DFT results

According to PBEsol, AuAsTe (space group No. 8) has a shortest distance between two atoms of 2.562 Å.
At the r2SCAN level, the (11-20) face of NiCo4Fe (space group No. 156) (4.9 Å film) shows a shortest distance between two atoms of 2.350 Å.
At the PBEsol level, FeMnSc2CGe2 (space group No. 8) shows a shortest distance between two atoms of 1.767 Å.
According to HSE06, lanthanum disilicate (La2Si2O7) (space group No. 12) has a shortest distance between two atoms of 1.622 Å.
According to HSE06, ordered Sn0.5Ge0.5O2 (space group No. 12) has a shortest distance between two atoms of 1.846 Å.
At the r2SCAN level, In2TeMoO8 (space group No. 65) (remark: doubtful: the cell's symmetry or starting geometry may have kept it from a lower structure) shows a shortest distance between two atoms of 1.902 Å.
At the PBEsol level, Bi2Mg (space group No. 12) shows a shortest distance between two atoms of 3.034 Å.
At the PBEsol level, AgInZrTe3 (space group P21/m) shows a shortest distance between two atoms of 2.740 Å.
At the PBEsol level, Sn3GaPt2Ca2 (space group No. 8) shows a shortest distance between two atoms of 2.624 Å.
At the HSE06 level, Mn2As2O7 (space group C2/m) (remark: not the ground state) shows a shortest distance between two atoms of 1.670 Å.
At the r2SCAN level, Mo3W4 (space group No. 12) shows a shortest distance between two atoms of 2.736 Å.
At the PBEsol level, Bi2PdRhBa (space group No. 11) shows a shortest distance between two atoms of 2.699 Å.
According to r2SCAN, ZrPd6Au2 (space group C2/m) has a shortest distance between two atoms of 2.738 Å.
According to r2SCAN, Sr3In4Ga2 (space group C2/m) has a shortest distance between two atoms of 2.739 Å.
At the r2SCAN level, Sn2Pd3Au2 (space group No. 12) shows a shortest distance between two atoms of 2.723 Å.
According to HSE06, SnPbSSe (space group No. 11) has a shortest distance between two atoms of 2.650 Å.
At the PBEsol level, TaCs2Br2I4 (space group No. 12) shows a shortest distance between two atoms of 2.535 Å.
According to r2SCAN, V2Ti3ZrC6 (space group No. 12) has a shortest distance between two atoms of 2.073 Å.
At the HSE06 level, γ-manganese dioxide (space group No. 12) (remark: not the ground state) shows a shortest distance between two atoms of 1.868 Å.
At the r2SCAN level, CrV4Ti (space group No. 12) shows a shortest distance between two atoms of 2.465 Å.
According to r2SCAN, PtCuAl4 (space group C2/m) has a shortest distance between two atoms of 2.500 Å.
At the PBEsol level, AlIn2Sb3 (space group No. 8) shows a shortest distance between two atoms of 2.816 Å.
At the HSE06 level, strontium pyrovanadate (Sr2V2O7) (space group No. 12) shows a shortest distance between two atoms of 1.670 Å.
At the PBEsol level, EuSnF7 (space group P21) shows a shortest distance between two atoms of 1.969 Å.
At the r2SCAN level, Cd5HgO6 (space group C2/m) shows a shortest distance between two atoms of 2.299 Å.
According to PBEsol, V3Se4 (space group No. 12) (remark: not the ground state) has a shortest distance between two atoms of 2.410 Å.
According to r2SCAN, HgCu2SiSeTe3 (space group No. 8) has a shortest distance between two atoms of 2.322 Å.
At the r2SCAN level, Si3CSn2 (space group No. 8) shows a shortest distance between two atoms of 1.889 Å.